First-principles data

SnPbSeTe in Pm by r2SCAN+rVV10 → average distance from the Pb site to its 3 nearest neighbors 3.075 Å
Pb₂SiN₂Cl₂ in C2/m by DFT (PBE) → average distance from the Pb site to its 3 nearest neighbors 2.452 Å
Sn₂Pb₂SeTe₃ in Pm by rev-vdW-DF2 → average distance from the Pb site to its 3 nearest neighbors 3.082 Å
SnPb₃Se₂Te₂ in Pm by rev-vdW-DF2 → average distance from the Pb site to its 3 nearest neighbors 3.107 Å
Pb₄SSeTe₂ in Pm by rev-vdW-DF2 → average distance from the Pb site to its 3 nearest neighbors 3.051 Å
Pb₈SSe₅Te₂ in Pm by rev-vdW-DF2 → average distance from the Pb site to its 3 nearest neighbors 3.064 Å
Sn₂Pb₆Se₅Te₃ in Pm by rVV10 → average distance from the Pb site to its 3 nearest neighbors 3.111 Å